1. magnesium cyanamide in No. 166, under biaxial strain of +2.25% in the (0001) plane: HSE12 calculated band gap 5.68 eV